Computed values

HSE06 gives Sb migration by the vacancy mechanism in 3C-SiC in F-43m (path: the lowest for long-range travel, on Si's site, paired with a vacancy of Si, charge 0) (remark: not checked against measurements) a migration barrier Em of 5.07 eV, a pressure derivative of the migration barrier, dE_m/dP of 12.5 Å^3, a lowest slope of migration energy vs. tensile biaxial strain in the (001) plane among hop orientations of -367 meV/%, a maximum ∂Em/∂ε_biax over orientations, (001) plane, tensile strain positive of -72 meV/%, a smallest signed change in migration barrier per unit tensile strain over all orientations, uniaxial stress along [110] of -195 meV/% and a largest (most positive) strain coefficient of the migration energy among orientations, under uniaxial tension along [110] of 31 meV/%.

RPBE predicts that diffusion of the pair of substitutional Mg and a vacancy on Al sites along the (112)[1-10] symmetric tilt grain boundary in θ-CuAl2 (remark: not checked against measurements; the defect's lowest form includes an antisite, and might come apart; a lower path may exist) has a migration activation energy Ea,m parallel to [1-10] of 1.21 eV, a migration activation energy Ea,m parallel to [11-1] of 1.21 eV, a lowest-direction migration energy relative to bulk of 0.26 eV and a migration barrier in the easiest direction minus the bulk's, plus the segregation energy of -0.51 eV.

r2SCAN gives diffusion of the pair of substitutional Nb and a vacancy on Al sites in bulk CsCl-type IrAl (remark: not checked against measurements) a migration activation energy of 3.89 eV.

DD-r2SCAN gives Ge hopping between interstitial positions in GaP (path: the lowest for long-range travel, charge 0) (remark: not checked against measurements) a migration barrier Em of 0.98 eV.

HSE06 gives diffusion of the O self-interstitial along the Σ13 (510)[001] symmetric tilt grain boundary in rock-salt MgO (charge 0) (remark: the same calculation in r2SCAN missed its lab check; not relaxed in its magnetic state; a lower path may exist) a migration activation energy Ea,m parallel to [001] of 1.77 eV, a lowest-direction migration energy relative to bulk of 0.23 eV and a migration barrier in the easiest direction minus the bulk's, plus the segregation energy of -1.90 eV.

r2SCAN predicts that Ge migration by the vacancy mechanism in cubic Sc2O3 in Ia-3 (path: the lowest for long-range travel, on Sc's site, paired with a vacancy of Sc, charge -2) (remark: not checked against measurements) has a migration barrier Em of 2.35 eV.

optB86b-vdW on r2SCAN geometries gives Nb migration by the interstitial mechanism in Ti3SiC2 in P63/mmc (remark: not checked against measurements; a lower, disordered structure isn't counted) an Em in the (001) plane of 0.35 eV, a dissolution energy of Nb at the rate-limiting saddle point (reference: bulk niobium) of 3.00 eV, a ΔE (true interstitial − most stable form, on a host atom's site) of 0.05 eV and an Em for the direct interstitial mechanism, solute never residing on a host site of 0.98 eV.

r2SCAN gives diffusion of the interstitial B along the Σ7 (321)[-111] symmetric tilt grain boundary in CsCl-type RuAl (remark: not checked against measurements) a migration activation energy Ea,m parallel to [-111] of 1.06 eV, a migration activation energy Ea,m parallel to [1-45] of 2.63 eV, a lowest-direction migration energy relative to bulk of -0.32 eV and a migration barrier in the easiest direction minus the bulk's, plus the segregation energy of -1.79 eV.

r2SCAN gives diffusion of the pair of substitutional W and a vacancy on Ti sites along the (011) twin boundary in C54 TiSi2 (a shortest, c longest) (remark: not checked against measurements) a migration activation energy Ea,m parallel to [100] of 4.70 eV, a migration activation energy Ea,m parallel to [01-1] of 4.53 eV, a lowest-direction migration energy relative to bulk of -1.07 eV and a migration barrier in the easiest direction minus the bulk's, plus the segregation energy of -1.46 eV.

RPBE on r2SCAN geometries predicts that vacancy-mediated migration of Ti in HfB2 in P6/mmm (on the Hf sublattice, in a pair with one Hf vacancy) (remark: not checked against measurements; activation energies built on it missed their lab check) has an Em in the (001) plane of 6.02 eV, an upper bound on the 3D migration barrier of 8.43 eV and a highest transition-state energy among the impurity hops, referenced to the ground-state impurity–vacancy complex of 5.41 eV.

RPBE on r2SCAN geometries gives Zr hopping between interstitial positions in WN in Pm-3m (remark: not checked against measurements; a lower path may be missing) a barrier to long-range 3D migration of 6.14 eV and a dissolution energy of Zr at the rate-limiting saddle point (reference: bulk zirconium) of 5.16 eV.

HSE06 gives diffusion of the O self-interstitial along the (110) twin boundary in monoclinic ZrO2 (q = 0 e) (remark: the same calculation in r2SCAN missed its lab check) a migration activation energy Ea,m parallel to [001] of 1.69 eV, a migration barrier in the plane, perpendicular to [001] of 1.92 eV, a lowest-direction migration energy relative to bulk of 0.40 eV and a migration barrier in the easiest direction minus the bulk's, plus the segregation energy of 0.00 eV.

RPBE on r2SCAN geometries predicts that Nb migration by the vacancy mechanism in PtAl2 in Fm-3m (on Al's site, paired with a vacancy of Al) (remark: not checked against measurements; activation energies built on it missed their lab check) has a barrier to long-range 3D migration of 1.13 eV and a highest transition-state energy among the impurity hops, referenced to the ground-state impurity–vacancy complex of 1.13 eV.

RPBE gives interstitial Mo in Al8Mo3 in C2/m (unit cell angle β = 101°) (remark: the same calculation in r2SCAN missed its lab check on diffusion in compounds; its lowest form is Mo on Al's site plus Al interstitial; a lower path may exist) an a-axis diffusion barrier of 0.85 eV, a Qa (E_f + Em), stoichiometric crystal at 300 °C of 5.84 eV, a saddle-point energy relative to the unreconstructed defect, along a of 0.59 eV, a b-axis migration barrier of 0.76 eV, an E_f + Em for diffusion along [010], stoichiometric crystal at 300 °C of 5.75 eV and a transition-state energy for migration along the b axis, referenced to the unreconstructed defect of 0.51 eV.

HSE06 predicts that Ga migration by the interstitial mechanism in zinc-blende InP in F-43m (path: the lowest for long-range travel, charge +3) has a migration barrier Em of 1.46 eV.

r2SCAN gives C hopping between interstitial positions in Au (path: the lowest for long-range travel) a migration barrier Em of 0.54 eV.

r2SCAN predicts that vacancy-mediated migration of Na in Ta2N in P-31m (on the Ta sublattice, in a pair with one Ta vacancy) (remark: not checked against measurements; activation energies built on it missed their lab check) has an Em in the (001) plane of 4.11 eV, an upper bound on the 3D migration barrier of 4.59 eV and a highest transition-state energy among the impurity hops, referenced to the ground-state impurity–vacancy complex of 1.65 eV.

PBEsol on r2SCAN geometries gives Cu hopping between interstitial positions in NiSi2 in Fm-3m (remark: not checked against measurements) a barrier to long-range 3D migration of 1.27 eV and a dissolution energy of Cu at the rate-limiting saddle point (reference: bulk copper) of 3.33 eV.

optB86b-vdW on r2SCAN geometries predicts that vacancy-mediated migration of vanadium in Ta2C in P-3m1 (on the Ta sublattice, in a pair with one Ta vacancy) (remark: not checked against measurements; activation energies built on it missed their lab check) has an Em in the (001) plane of 3.10 eV, an upper bound on the 3D migration barrier of 4.65 eV and a highest transition-state energy among the impurity hops, referenced to the ground-state impurity–vacancy complex of 3.04 eV.

PBEsol on r2SCAN geometries gives Si migration by the vacancy mechanism in MoP in P-6m2 (on P's site, paired with a vacancy of P) (remark: not checked against measurements; activation energies built on it missed their lab check) an Em in the (001) plane of 1.92 eV, an upper bound on the 3D migration barrier of 4.54 eV and a highest transition-state energy among the impurity hops, referenced to the ground-state impurity–vacancy complex of 1.57 eV.

r2SCAN gives vacancy-mediated migration of Sb in Ti2CN in I41/amd (ordered compound, not a random alloy, X_Ti–V_Ti pair (X = migrating atom)) (remark: not checked against measurements; activation energies built on it missed their lab check) a barrier to long-range 3D migration of 4.46 eV and a highest transition-state energy among the impurity hops, referenced to the ground-state impurity–vacancy complex of 2.76 eV.

PBEsol on r2SCAN geometries predicts that vacancy-mediated migration of W in NbB2 in P6/mmm (on the Nb sublattice, in a pair with one Nb vacancy) (remark: not checked against measurements; activation energies built on it missed their lab check) has an Em in the (001) plane of 6.03 eV, an upper bound on the 3D migration barrier of 8.67 eV and a highest transition-state energy among the impurity hops, referenced to the ground-state impurity–vacancy complex of 5.78 eV.

RPBE on r2SCAN geometries predicts that V migration by the vacancy mechanism in NbC in Fm-3m (on Nb's site, paired with a vacancy of Nb) (remark: not checked against measurements; the ideal crystal is unstable in this method; activation energies built on it missed their lab check) has a barrier to long-range 3D migration of 4.35 eV and a highest transition-state energy among the impurity hops, referenced to the ground-state impurity–vacancy complex of 3.54 eV.

r2SCAN gives vacancy-mediated migration of Zn in NbN in P-6m2 (on the Nb sublattice, in a pair with one Nb vacancy) (remark: not checked against measurements; activation energies built on it missed their lab check) an Em in the (001) plane of 2.39 eV, an upper bound on the 3D migration barrier of 3.75 eV and a highest transition-state energy among the impurity hops, referenced to the ground-state impurity–vacancy complex of 0.84 eV.

PBEsol on r2SCAN geometries gives Sn hopping between interstitial positions in TiB2 in P6/mmm (remark: not checked against measurements; a lower path may be missing) an Em in the (001) plane of 3.60 eV, an upper bound on the 3D migration barrier of 4.63 eV and an Em for the direct interstitial mechanism, solute never residing on a host site of 4.81 eV.

RPBE gives diffusion of the Al self-interstitial along the coincidence interface of NiAl(110) with Ta-terminated WC-type TaN(0001) (matched at 13:20 surface cells, rotated by 16.1°, TaN strained by 1.5% and -0.6%) (remark: the same calculation in r2SCAN missed its lab check; an idealized interface; a path might leave an antisite behind) a migration activation energy Ea,m parallel to [001] of 1.59 eV and a migration activation energy Ea,m parallel to [1-10] of 1.59 eV.

PBEsol on r2SCAN geometries gives Y migration by the vacancy mechanism in Ir in Fm-3m (on Ir's site, paired with a vacancy of Ir) (remark: not checked against measurements) a barrier to long-range 3D migration of 2.62 eV, a highest transition-state energy among the impurity hops, referenced to the ground-state impurity–vacancy complex of 0.87 eV and a solute–vacancy binding energy (positive = attractive) of 0.38 eV.

RPBE on r2SCAN geometries predicts that vacancy-mediated migration of Bi in Ta2AlC in P63/mmc (on the Al sublattice, in a pair with one Al vacancy) (remark: not checked against measurements; activation energies built on it missed their lab check) has an Em in the (001) plane of 0.68 eV and a highest transition-state energy among the impurity hops, referenced to the ground-state impurity–vacancy complex of 0.45 eV.

PBEsol on r2SCAN geometries predicts that vacancy-mediated migration of Ir in Pd2Si in P-62m (on the Pd sublattice, in a pair with one Pd vacancy) (remark: not checked against measurements; activation energies built on it missed their lab check) has an energy barrier for migration parallel to [001] of 1.51 eV, an upper bound on the 3D migration barrier of 1.95 eV and a highest transition-state energy among the impurity hops, referenced to the ground-state impurity–vacancy complex of 1.51 eV.

RPBE on r2SCAN geometries gives Nb migration by the interstitial mechanism in Ti2N in P42/mnm (remark: not checked against measurements) an energy barrier for migration parallel to [1-10] of 0.96 eV, a barrier to long-range 3D migration of 1.16 eV, a dissolution energy of Nb at the rate-limiting saddle point (reference: bulk niobium) of 6.52 eV, a ΔE (true interstitial − most stable form, on a host atom's site) of 0.46 eV and an Em for the direct interstitial mechanism, solute never residing on a host site of 0.70 eV.

PBEsol on r2SCAN geometries predicts that vacancy-mediated migration of Si in AuAl2 in Fm-3m (on the Al sublattice, in a pair with one Al vacancy) (remark: not checked against measurements; activation energies built on it missed their lab check) has a barrier to long-range 3D migration of 1.18 eV and a highest transition-state energy among the impurity hops, referenced to the ground-state impurity–vacancy complex of 1.18 eV.

r2SCAN+rVV10 gives diffusion of the pair of substitutional S and a vacancy on Ni sites in bulk NiAl (remark: the same calculation in r2SCAN missed its lab check) a migration activation energy of 2.93 eV.